According to RPBE at r2SCAN's lattice, a complex of S substituting for O and Zn substituting for Ga in beta-Ga2O3 (#12) (q = +3, 6-coordinate Ga and 4-coordinate O sites, point group C1 (approximately Cs)) has a mean distance from S to 2 O neighbours (for the defect's S) of 1.597 Å.